Computed values

At the r2SCAN meta-GGA level, the H interstitial in ZrAs2 (Pnma, #62) (remark: in a cell of 24 atoms) shows a binding energy of one added H atom of -1.10 eV and a volume that one added H atom takes up of 6.9 Å³.
At the r2SCAN meta-GGA level, the H interstitial in NiCoW4B4 (Pmmm, #47) (remark: in a cell of 20 atoms) shows a binding energy of one added H atom of -1.15 eV and a volume that one added H atom takes up of 2.5 Å³.
At the r2SCAN meta-GGA level, the H interstitial in BeHfSi (P6_3/mmc, #194) shows a binding energy of one added H atom of -0.67 eV, a volume that one added H atom takes up of 1.1 Å³ and a change of the cell's net moment with one H atom added of 0.00 μB.
At the r2SCAN meta-GGA level, the H interstitial in Fe3Si (Pm-3n, #223) (remark: in a cell of 16 atoms) shows a binding energy of one added H atom of -0.49 eV and a volume that one added H atom takes up of 3.2 Å³.